## β-Si3N4(0001) with 6.0 NH2 and 6.0 NH per nm², band of the symmetric N-H stretch of weakly hydrogen-bonded NH2 bonded to Si (2 modes per cell) at the reacting site before the step N-H* + SiMe3Cl → N-SiMe2Cl* + CH4, 1.5 nm² cell
r²SCAN+rVV10 results
remark: such values missed their lab check in r2SCAN+rVV10; rough for a hydrogen-bonded group
anharmonic wavenumber ν̃_anh (Morse approximation): 3339 cm⁻¹

## OH-terminated α-cristobalite SiO2(101) with 4.9 single Si-OH groups per nm², band of the O-H stretch of weakly hydrogen-bonded OH bonded to Si (2 modes per cell) at the reacting site before the step O-HfCl3* + H2O → O-HfCl2(OH)* + HCl (earlier: HfCl4 binds at O-H and loses Cl as HCl), cell area 1.6 nm²
r²SCAN+rVV10 results
remark: such values missed their lab check in r2SCAN+rVV10; rough for a hydrogen-bonded group
anharmonic wavenumber ν̃_anh (Morse approximation): 3589 cm⁻¹

## hydroxylated MgO(111), with 13.1 bridging OH per nm², band of the O-H stretch of hydrogen-bonded OH bonded to three Mg (2 modes per cell) at the reacting site after the step O-H* + MoO2Cl2 → O-MoO2Cl* + HCl, cell area 0.9 nm²
r²SCAN+rVV10 results
remark: such values missed their lab check in r2SCAN+rVV10; the product may have lower forms; rough for a hydrogen-bonded group
anharmonic wavenumber ν̃_anh (Morse approximation): 3566 cm⁻¹

## (10-10) surface of GaN with one OH group bonded to each outermost gallium and one hydrogen atom to each outermost nitrogen, band of the N-H stretch of weakly hydrogen-bonded NH bonded to three Ga (6 modes per cell), cell area 1.0 nm²
r²SCAN+rVV10 results
remark: rough for a hydrogen-bonded group
anharmonic wavenumber ν̃_anh (Morse approximation): 3178 cm⁻¹

## (0001)-oriented α-Al2O3 with a hydroxylated surface (15.3 bridging OH sites/nm²), band of the O-H stretch of hydrogen-bonded OH bonded to two Al and Hf (2 modes per cell) at the reacting site before the step O-H* + O-HfCl3* → (O)2HfCl2* + HCl (earlier: HfCl4 binds at O-H and loses Cl as HCl), cell area 1.4 nm²
r²SCAN+rVV10 results
remark: such values missed their lab check in r2SCAN+rVV10; rough for a hydrogen-bonded group
anharmonic wavenumber ν̃_anh (Morse approximation): 3158 cm⁻¹

## hydroxylated m-ZrO2(-111) surface at a bridging OH coverage of 4.5 nm⁻², band of the O-H stretch of weakly hydrogen-bonded OH bonded to two Zr (one mode per cell) at the reacting site after the step O-H* + MoO2Cl2 → O-MoO2Cl* + HCl, cell area 1.3 nm²
r²SCAN+rVV10 results
remark: such values missed their lab check in r2SCAN+rVV10; the product may have lower forms; rough for a hydrogen-bonded group
anharmonic wavenumber ν̃_anh (Morse approximation): 3485 cm⁻¹

## AlN(0001) with NH3 on one quarter of the topmost Al atoms and NH2 on all the others, band of the N-H stretch of hydrogen-bonded NH2 bonded to Al (3 modes per cell), cell area 1.0 nm²
r²SCAN+rVV10 results
remark: the slab has an unscreened polarization field; rough for a hydrogen-bonded group
anharmonic wavenumber ν̃_anh (Morse approximation): 3215 cm⁻¹

## Si(100)-2×1 saturated with one OH and one H per dimer (OH groups aligned on one side of the row), band of the O-H stretch of hydrogen-bonded OH bonded to Si (one mode per cell) at the reacting site after the step O-H* + Hf(NEtMe)4 → O-Hf(NEtMe)3* + HNEtMe, cell area 1.2 nm²
r²SCAN+rVV10 results
remark: the product may have lower forms; rough for a hydrogen-bonded group
anharmonic wavenumber ν̃_anh (Morse approximation): 2755 cm⁻¹

## hydroxylated m-HfO2(-111) with 2.3 terminal OH, 2.3 bridging OH and 2.3 adsorbed H2O per nm², band of the O-H stretch of hydrogen-bonded OH bonded to two Hf (3 modes per cell), cell area 1.3 nm²
r²SCAN+rVV10 results
remark: such values missed their lab check in r2SCAN+rVV10; rough for a hydrogen-bonded group
anharmonic wavenumber ν̃_anh (Morse approximation): 3358 cm⁻¹

## hydroxylated β-Ga2O3(010), with 5.8 terminal OH and 5.8 bridging OH per nm², band of the O-H stretch of weakly hydrogen-bonded OH bonded to Ga (2 modes per cell), 1.4 nm² cell
r²SCAN+rVV10 results
remark: such values missed their lab check in r2SCAN+rVV10; noisy force constants; rough for a hydrogen-bonded group
anharmonic wavenumber ν̃_anh (Morse approximation): 3535 cm⁻¹